Calculated properties

Crystal; Space group; Case; Theory; Remark; Result
adsorbate-free β-Si3N4(0001); -; "surface Si atom (bonded to 3 N, and to Co of the adsorbate; 0.2 Å below the adsorbate-free surface's top heavy atom) beside intact adsorbed dicobalt hexacarbonyl tert-butylacetylene, adsorption density 0.67 nm⁻²"; r²SCAN+rVV10; "the surface is metastable, as it has a lower form; partly dissociated, with a bond stretched by over 18%; at best metastable, as a reacted form is lower; a bond of the surface opens"; "shortest bond length Si-N 1.73 Å; longest bond length Si-N 1.80 Å; bond length Si-Co (to the adsorbate) 2.22 Å"
InP; -; Be_In–P_In center, charge 0, Cs symmetry, local vibrational mode: the 4th highest of 13 found about its light atoms; DFT (r2SCAN); further local modes may be missing; "share of the mode's kinetic energy (on the defect's P) 0.53; share of the mode's kinetic energy (on a P 2.28 Å from the defect's P, the higher in share of 2 such) 0.18; share of the mode's kinetic energy (on a P 2.28 Å from the defect's P, the lower in share of 2 such) 0.18; share of the mode's kinetic energy (on a P 2.31 Å from the defect's P) 0.05; angle of the motion from a ⟨110⟩ direction (for the defect's P) 1 degrees"
all-amorphous ZrO2-on-Al2O3 stack; -; "Al atom (bonded to 4 O at 1.76 to 1.95 Å and 1 Zr at 3.20 Å; 1.8 Å from the defect's centre; 1.0 Å into the amorphous Al2O3 from the interface) at an O vacancy (charge +1; spin moment 1 μB; 0.5 Å into the amorphous Al2O3 from the interface) in a stack"; PBEsol ΔSCF on HSE06 geometries; "atoms' shifts narrowly missed their lab check; one small model of the interface; the frozen core made Al's shifts 12% off in test molecules"; initial-state part of the Al 2p shift (relative to the same atom without the defect) 0.14 eV
HfB2; P6/mmm; Mg on Hf's site; PBEsol on r²SCAN geometries; "not checked against measurements; may not be converged with the cell's size"; solution energy (against bulk Mg and bulk Hf) 2.80 eV